Crystal, Space group, Theory, Result
Ag13Al2, P-1, r2SCAN, ⟨V_Bader⟩(Ag) 17.7 Å3; ⟨V_Bader⟩(Al) 12.0 Å3
CuNiFeF6, P4_2nm, r2SCAN+U, electric field gradient Vzz at Cu 23.6 ×10²¹ V/m²; EFG asymmetry parameter η at the Cu site 0.22; magnitude of the Cu quadrupole coupling constant 125 MHz; position of the highest-frequency peak in the copper NQR spectrum 63.3 MHz; electric field gradient Vzz at Ni -4.05 ×10²¹ V/m²; EFG asymmetry parameter η at the Ni site 0.05
Cs2LiYF6, Fm-3m, r2SCAN shifted to the HSE06 gap, "long-wavelength refractive index 1.53; electronic part of the relative permittivity (εel) 2.34; refractive index at 589 nm 1.54; Abbe value 87; E_onset (direct absorption, α = 1/μm) 9.66 eV; theoretical E_onset − Eg 0.01 eV"
Ni6Ga2H, Fm-3m, r2SCAN, local magnetic moment on Ni 0.20 μB